First-principles data

Formula & Space group & Case & Functional & Remark & Result \\
\hline
OH⁻-mediated Ge–O cleavage of Ge(OH)3-OSiH3, a cluster model of oxidized SiGe, in aqueous solution & - & etchant 1 mol dm⁻³, 1 additional explicit solvent water, associative mechanism & PBE0-D3(BJ)/SMD//B3LYP-D4 & this method missed its lab check; with so few waters the separated reactants lie too high, so the etchant seems too reactive & Gibbs free energy of the reactant complex relative to the separated reactants at 25 °C -30.3 kJ mol⁻¹; G_rel of the 1st TS (Ge–O formation with 2-fold H transfer, 25 °C, separated reactants as reference) 2.1 kJ mol⁻¹; Gibbs free energy change for forming the intermediate adduct from the separated reactants at 25 °C -46.8 kJ mol⁻¹; ΔG_TS2 relative to the free reactants (Ge-O breaking, T = 25 °C) -21.1 kJ mol⁻¹; ΔG(separated reactants → product complex) at 25 °C -40.1 kJ mol⁻¹ \\
gas-phase ligand-exchange TS for Si(CH3)4 + GeH4 → SiH(CH3)3 + GeH3CH3 & - & singlet pathway & ωB97X-D3(BJ) & - & distance between the Ge and C atoms of the bond being made 2.35 Å; Mayer bond order of the forming Ge-C bond 0.45 \\
lead zirconate & #55 & Fe-for-Pb substitution (Fe_Pb), 4-fold oxygen-coordinated 4g site, mean bond distance 2.50 Å & HSE & - & closest iron–oxygen distance, charge state 0 1.95 Å; off-centre displacement of the Fe atom at charge 0 1.05 Å; closest iron–oxygen distance, charge state -1 2.02 Å; off-centre displacement of the Fe atom at charge -1 1.26 Å; closest iron–oxygen distance, charge state -3 2.06 Å; off-centre displacement of the Fe atom at charge -3 1.62 Å \\
an O vacancy with added 2 F near the interface of monoclinic HfO2(001) on amorphous SiO2 & - & 6.2 Å into the amorphous SiO2 from interface 1 & HISS & one site in one model; shallow levels aren't counted & stable charge across the gap of monoclinic HfO2 0.00 e \\
OH-terminated α-cristobalite SiO2(101) with 4.9 single Si-OH groups per nm² & - & band of the symmetric C-H stretch of CH3 bonded to N (6 modes per cell) at the reacting site after the step Ge-O-H* + Hf(NMe2)4 → Ge-O-Hf(NMe2)3* + HNMe2 (earlier: GeCl4 binds at O-H and loses Cl as HCl, then H2O replaces the grafted group's Cl with OH, releasing HCl (three times)), 1.6 nm² surface cell & rev-vdW-DF2 & the product may have lower forms & average interatomic distance in the bonds that stretch 1.110 Å \\
monoclinic hafnium oxide & - & Rh-for-Hf substitution (Rh_Hf), charge 0, spin 1/2, about C1 symmetry, nucleus: O with 1 Rh at 2.09 Å and 3 Hf at 2.17 to 2.27 Å, 2.09 Å from the atom with the most spin & r2SCAN on HSE06 geometries & in a test radical the isotropic part was over 25% off the all-electron value & isotropic hyperfine parameter a for ¹⁷O -16.0 MHz; ¹⁷O dipolar hyperfine coupling T (A∥ = a_iso + 2T) -8.86 MHz \\
amorphous Ga-Zn oxide (Ga:Zn = 1:2) & - & O atom (bonded to 1 Ga and 2 Zn; to 1 Ga and 3 Zn without the defect; 1.98 Å from the defect) at interstitial H (charge -1; as a hydroxyl; nearest metals Zn at 2.5 Å, Ga at 2.5 Å, Zn at 2.6 Å, Zn at 2.7 Å and Zn at 3.0 Å) & HSE06 on r2SCAN geometries & such values missed their lab check; a learned potential made the glass; metals trap two of the electrons, and in HSE06 such forms are almost never as stable as charge +1; includes a lasting rearrangement of the glass & C_Q(¹⁷O) 4.69 MHz \\
bilayer of GaSe-type Ga2SSe (S-Ga-Ga-Se from the bottom) on H-MoTe2 in AbA BaaB stacking & - & stacking notation starts at the bottom, capitals mark anions, common in-plane lattice imposed on the layers & LDA & not checked against measurements & VBM energy with the top-side vacuum level set to zero -5.035 eV; conduction band edge with respect to the vacuum level above the slab -3.954 eV \\
boron-doped P6₃mc ZnO with 1.39% substitution on the zinc sublattice (5.9×10²⁰ dopant atoms/cm³) & - & regularly spaced neutral dopants, constrained to the pristine r2SCAN cell, no SO coupling & r²SCAN & not checked against measurements & doped-to-undoped band velocity ratio at the Fermi surface, corrected for supercell band folding 0.99; unfolded spectral weight at the Fermi level 97 %; projection of the band onto B atoms at the Fermi surface 0.3 %; pre-doping band weight on the replaced atom at E_F 0.6 % \\
AlN(10-10), with one F on each top Al and one H on each top N & - & band of the antisymmetric Al-N stretch of NH bonded to three Al (7 modes per cell), 0.9 nm² surface cell & GGA-PBEsol & not checked against measurements; rough, from few k-points & IR intensity per cell summed over both in-plane directions 2000 km/mol \\
θ-Al2O3 & C2/m & interstitial H, net spin 0 μB at charge +1 and 1 μB at charge 0 & DD-r2SCAN & one charge is never the lowest (negative U); such values missed their lab check & E_abs for electron photoemission to the conduction band from q = 0 (vertical) 6.68 eV; vertical transition energy for radiative hole capture, initial charge state 0 1.97 eV \\
monolayer MgBr2 on monolayer SnSe2 (parallel, AbC AbC → AbC BcA sliding) & - & stacking notation starts at the bottom, capitals mark anions, common in-plane lattice imposed on the layers & LDA & not checked against measurements & unit-cell parameter 3.765 Å; change in the electrostatic potential step (top vacuum minus bottom vacuum) -34.9 mV; switchable 2D sheet polarization (half the size of the change in dipole per area normal to the plane) 0.155 pC/m; ΔE_slide out of AbC AbC stacking 15.15 meV per unit cell; areal energy barrier to sliding, leaving the AbC AbC stacking configuration 1.234 meV Å⁻²; E_b for sliding from AbC BcA stacking 8.85 meV per unit cell \\
amorphous In-Zn oxide (In:Zn = 1:2) & - & O atom (of a hydroxyl; neighbours Zn at 2.07 Å (which has 5 O), Zn at 2.13 Å (4 O), In at 2.36 Å (6 O); H at 0.968 Å; 0.97 Å from the defect) at interstitial H (charge +1; as a hydroxyl; nearest metals Zn at 2.5 Å, Zn at 2.5 Å, Zn at 2.7 Å, Zn at 2.7 Å and In at 2.8 Å) & r2SCAN ΔSCF & a learned potential made the glass; without the cell's charged background, about 0.2 eV higher per unit of positive charge & XPS chemical shift ΔE_b of the O 1s level relative to its mean in the defect-free film 1.40 eV \\
elementary step SiHCl3* + * → SiHCl2* + Cl* on Rh(100) & - & - & RPBE//rev-vdW-DF2 & it probably has a faster way to split; further bonds break past the saddle; the reactant is unbound in this method, so this means little & forward activation barrier from the adsorbed reactant 0.23 eV \\
wurtzite gallium nitride & #186 & Cd-Cd pair (Cd_Ga–Cd_Ga), charge -1, spin 1/2, about Cs symmetry, nucleus: Cd with 4 N at 2.15 to 2.19 Å, part of the defect, 2.19 Å from the atom with the most spin, the lower in isotropic coupling's size of 2 such & PBEsol on HSE06 geometries & the isotropic part lacks core polarization & A_iso(¹¹¹Cd) 137 MHz; anisotropic ¹¹¹Cd hyperfine coupling constant b (A∥ = a + 2b) -15.8 MHz \\
non-crystalline In-Ga oxide of metal composition In:Ga = 3:1 & - & O atom (bonded to 2 In and 1 Ga; 2.41 Å from the defect) at an O vacancy (charge +2; the missing O was bonded to 3 In; nearest metals In at 2.5 Å, In at 2.6 Å, In at 2.9 Å, Ga at 3.1 Å and In at 3.2 Å) & r²SCAN & not checked against measurements; a learned potential made the glass; includes a lasting rearrangement of the glass; without the cell's charged background, about 0.2 eV higher per unit of positive charge; with the core hole its sign may differ & O 1s binding energy shift in the initial-state approximation, relative to the O mean in the pristine film 0.43 eV; defect-induced initial-state shift in the O 1s binding energy of the same atom 0.23 eV \\